{"formula": "FeCoNi6", "sg": "P4/mmm", "xc": "MACE-MPA-0 (machine-learned potential)", "bulk modulus [GPa]": 215}
{"formula": "hexagonal SiPb", "sg": "P6_3/mmc, hexagonal", "xc": "SevenNet-l3i5 (machine-learned potential)", "bulk modulus [GPa]": 39}
{"formula": "tetragonal ZrMoCoSi2", "sg": "I-4m2, tetragonal", "xc": "MACE-MPA-0 (machine-learned potential)", "bulk modulus [GPa]": 177}
{"formula": "cubic SrSnO3", "xc": "PBE", "bulk modulus [GPa]": 142}
{"formula": "rhombohedral Zn2InAl3O8", "sg": "R-3m, rhombohedral", "xc": "PBEsol", "bulk modulus [GPa]": 181}
{"formula": "monoclinic ZrTiSi2", "sg": "P2_1/m, monoclinic", "xc": "PET-OMat-S (machine-learned potential)", "bulk modulus [GPa]": 141}
{"formula": "rhombohedral Be3ZnSSe3", "sg": "R3m, rhombohedral", "xc": "PET-OMat-S (machine-learned potential)", "bulk modulus [GPa]": 72}
{"formula": "rhombohedral Ta2VN3", "sg": "R32, rhombohedral", "xc": "SevenNet-l3i5 (machine-learned potential)", "bulk modulus [GPa]": 256}
{"formula": "rhombohedral In4NAsSb2", "sg": "R3m, rhombohedral", "xc": "MACE-MPA-0 (machine-learned potential)", "bulk modulus [GPa]": 47}
{"formula": "lonsdaleite-type Sn", "xc": "PBEsol", "bulk modulus [GPa]": 43, "expt.": "Sn (I41/amd): bulk modulus = 54.2 GPa"}
{"formula": "tetragonal MgZr2N3Cl", "sg": "P4/mmm, tetragonal", "xc": "PBEsol", "bulk modulus [GPa]": 166}
{"formula": "tetragonal BaIn2", "sg": "P4/nmm, tetragonal", "xc": "r2SCAN", "bulk modulus [GPa]": 31}
{"formula": "orthorhombic FeNiBi2", "sg": "Cmmm, orthorhombic", "xc": "MACE-MPA-0 (machine-learned potential)", "bulk modulus [GPa]": 79}
{"formula": "YFe2Si2", "sg": "I4/mmm", "xc": "PET-MAD-S 1.6 (machine-learned potential)", "bulk modulus [GPa]": 133}
{"formula": "bcc Fe", "sg": "Im-3m, cubic", "xc": "r2SCAN", "bulk modulus [GPa]": 179, "expt.": "bulk modulus = 168.3 GPa (300 K)"}
{"formula": "Mn2RhCo", "sg": "Fm-3m", "xc": "SevenNet-0 (machine-learned potential)", "bulk modulus [GPa]": 216}